Simulation summary

Pm4S3 (promethium sulfide) (R-3m), element: F
functional: r2SCAN+rVV10
magnitude of the volume change per added F atom: 2.1 Å3